compound	space group	system	functional	remark	result
Sc2O	#164	(01-11) facet	DFT-r2SCAN	-	work function 3.18 eV
ZnMg3O4	#139	-	G0W0 with spin-orbit coupling	-	calculated Eg 5.38 eV
ZnSrBaP2	#36	-	ensemble Monte Carlo (on r2SCAN's valleys corrected by HSE06)	-	electron drift velocity reduction from E_peak to 2E_peak 26 %; electron peak velocity v_peak 1.47 10⁷ cm/s; field required for 90% of maximum electron velocity 55 kV/cm; μe along the field (Monte Carlo) 320 cm²/Vs; threshold field Eth for peak electron velocity 76 kV/cm; average electron energy at 100 kV/cm 0.323 eV
Ta6Mg4O19	#197	-	r2SCAN+rVV10	-	atomic volume 11.8 Å³/atom
SnHg2SiAs4	#82	-	DFT-r2SCAN	only rough, in a semimetal	intermediate principal plasma energy normalized to the largest 0.76
Sc3Al5O12	Ia-3d	-	r2SCAN0	-	net spin moment 0.00 μB/atom
face-centered cubic Ru	-	-	DFT-r2SCAN	-	net spin moment 0.00 μB/atom
Ir3Te2Se6	R-3	-	DFT-r2SCAN	-	spectral width of the hyperbolic region 0.00 eV; chroma in the L*a*b* color space 5; L* colour parameter 70.7; redness (a*) 2; b* (yellowness/blueness) -4; smallest eigenvalue of the plasma frequency tensor 1.71 eV
AlRh3Sm3	#63	-	DFT-r2SCAN	4f moments left out	net spin moment 0.00 μB/atom
Ga4CdSb4Se	#160	-	rev-vdW-DF2	-	ρ_calc 5.40 g cm⁻³; formation energy with respect to competing phases 5 meV per atom
Zn3In2F8	C2/m	-	DD-r2SCANH with spin-orbit coupling	-	calculated Eg 4.97 eV
Sr3(AsO4)2	R-3m	-	DFT-r2SCAN	-	bulk modulus B0 92 GPa
CdCuRaF7	#14	-	r2SCAN+U	-	shear modulus 21 GPa; E-modulus 57 GPa
Ta2Ba2O7	#63	-	DFT-HSE06	-	E_f -3.12 eV atom⁻¹
AuSm3O6	#2	-	DFT-HSE06	-	E_f -2.74 eV atom⁻¹
MoTi4C5	#166	-	DFT-r2SCAN	-	proportion of the positive part of the thermal expansion coefficient α at 300 K cancelled by phonons with Grüneisen parameter γ < 0, from the r2SCAN functional 0.00 %; mean linear thermal expansion coefficient at 300 K within the full quasi-harmonic approximation (r2SCAN) 6.8 ppm/K